DFT results

We ran r2SCAN on r2SCAN+rVV10 geometries on a surface Ru atom (bonded to 9 Ru, and to 2 N of the adsorbate; level with the adsorbate-free surface's top heavy atom) beside intact adsorbed N2O on bare Ru(0001) (coverage 0.99 per nm²) (remark: at best metastable, as a reacted form is lower) and found that its Bader effective charge of ruthenium in the ground state is 0.24 e and its q_Bader(Ru) with the core hole (hole charge included) is -0.08 e.
When a surface Ru atom (bonded to 6 Al and 4 Ru, and to N of the adsorbate; 0.2 Å above the adsorbate-free surface's top heavy atom; one of 2 alike) beside intact adsorbed Zr(NMe2)4 on clean RuAl(110) surface (adsorbed at a surface density of 1.00 × 10¹⁴ per cm²) is calculated with r2SCAN on r2SCAN+rVV10 geometries, the Bader effective charge of ruthenium in the ground state is -1.55 e and the q_Bader(Ru) with the core hole (hole charge included) is -1.41 e.